Calculated properties

unpassivated Mo(110) surface, reaction GeH4 → GeH3* + H* (dissociative adsorption), 1.12 nm² supercell
functional: rev-vdW-DF2//r²SCAN+rVV10
remark: not checked against measurements; other bonds change too
reaction energy (from the separated reactants to the product): -4.10 eV

Ru(0001) substrate with a pseudomorphic V coating
functional: GGA-PBEsol
remark: the same calculation in r2SCAN+rVV10 missed its lab check on wetting; a layer relaxed to another structure in this method
energy per atom to bury the first monolayer under the substrate's top layer: -0.50 eV

Σ3 (112)[1-10] symmetric tilt grain boundary in fcc Rh
functional: PBEsol + Landauer transport
remark: the same calculation in r2SCAN missed its lab check
specific resistance: 0.386 fΩ m²
mean electron reflection probability: 47.0 %
Landauer conductance per area: 1.218 ×10¹⁵ S/m²

gas-phase dissociation HfCpH2 → HfH2 + Cp
functional: ωB97M-V//ωB97X-D3(BJ)
remark: not checked against measurements; spin-contaminated
bond dissociation energy at 0 K: 4.76 eV

a-Ga-Zn-O (Ga:Zn = 1:2) containing an H_i defect
functional: HISS
remark: a learned potential made the glass; not checked against measurements
standard deviation over sites of the transition level (+1/-1, counting only the hydride at -1): 0.18 eV

amorphous ternary oxide containing indium and zinc in a mole ratio of 1 to 5, Zn atom (bonded to 4 O at 1.88 to 2.08 Å) (the higher in coupling of 2 such), sample 1, generated by quenching, no defect introduced
functional: HSE06 on r²SCAN geometries
remark: such values missed their lab check; a learned potential made the glass
quadrupole coupling C_Q of ⁶⁷Zn: -30.8 MHz

single Co adatom on one layer of pseudomorphic Ni on Cu(100)
functional: transition-state theory on PBEsol
remark: not checked against measurements; the added element's arrangement is assumed; the prefactor is assumed, and may be tenfold off
rate per path of exchange with a surface atom (25 °C): 19000 s⁻¹
rate per path of exchange with a surface atom (100 °C): 900000 s⁻¹
rate per path of exchange with a surface atom (250 °C): 7.4e+07 s⁻¹
rate per path of exchange with a surface atom (400 °C): 8.5e+08 s⁻¹

oxidative attack of aqueous HO2⁻ on the Ge–Si bond of the Ge(OH)2F–SiH3 cluster model of SiGe, microsolvated by 3 additional H2O, c(etchant) = 1 mol/L, oxidation in multiple steps
functional: LC-ωPBE-D3(BJ)/SMD//B3LYP-D4
remark: this method missed its lab check; no saddle was found, so a constrained structure stands in for it
Gibbs energy of the first transition state relative to the separated reactants (Ge-O forms, 25 °C): 21.8 kJ/mol